PBEsol+D3 predicts that a 2D form of In2SeS (+4% uniaxial strain in its plane, at right angles to a shortest lattice vector, other dimensions held) has an electron band mass of 0.19 m₀.
DFT (PBE) gives monoclinic cadmium zinc sulfide Cd5ZnS6 [C2/m] an electron band mass of 0.37 m₀.
MS2 predicts that fluorite CeO2 (-1% biaxial strain in the (111) plane) (remark: doubtful) has an electron band mass of 3.32 m₀.
DFT (PBEsol) predicts that tetragonal sodium aluminum telluride NaAlTe2 [I4/mcm] has an electron band mass of 0.28 m₀.
WC gives trigonal Na2BaMgPNO8 [P3] an electron band mass of 0.61 m₀.
vdW-DF2 predicts that orthorhombic cadmium mercury beryllium selenide CdHgBe3Se5 [Imm2] (+1.2% uniaxial strain along [100]) has an electron band mass of 0.15 m₀.
DFT (PBE) gives orthorhombic SiO2 [Pna21] (+1.5% biaxial strain in the (001) plane) an electron band mass of 0.56 m₀. Experiment gives SiO2 (amorphous) an electron mass of 0.5 m_e (film, tunnelling effective mass, thermally grown thin oxide, Fowler-Nordheim tunnelling).
DFT (PBE) predicts that monoclinic platinum palladium fluoride PtPdF8 [C2] (+1% uniaxial strain along [100], other dimensions held) (remark: doubtful: the k-points may have missed a band edge, or a crossing of bands) has an electron band mass of 3.47 m₀.
DFT (PBEsol) predicts that Cu2O [Pn-3m] (-2% uniaxial strain along [110]) has an electron band mass of 0.97 m₀. Experiment gives unstrained Cu2O (Pn-3m) an electron mass of 0.96 m_e.
TPSS gives a 2D form of GeCrTe3 (+1.2% biaxial strain in its plane) an electron band mass of 0.62 m₀.
rVV10 predicts that hexagonal molybdenum tungsten telluride MoWTe4 [P-6m2] has an electron band mass of 0.50 m₀.
DFT (PBE) predicts that cubic magnesium zirconium nitride Mg4ZrN4 [P-43m] has an electron band mass of 0.40 m₀.
GFN1-xTB (tight binding) predicts that tetragonal PbSi5N8 [I-4] has an electron band mass of 0.94 m₀.
GFN1-xTB (tight binding) gives rhombohedral Ge7Si3 [R3m] (remark: doubtful: the gap is so narrow that the bands may be inverted) an electron band mass of 0.32 m₀.
LAK predicts that cubic perovskite CsPbBr3 (-3% uniaxial strain along [110]) (remark: doubtful: the result may have an error that comes from the set-up or the analysis) has an electron band mass of 0.26 m₀.
DFT (PBEsol) predicts that monoclinic scandium aluminum nitride ScAl5N6 [C2/m] (+2% uniaxial strain along [010]) has an electron band mass of 0.48 m₀.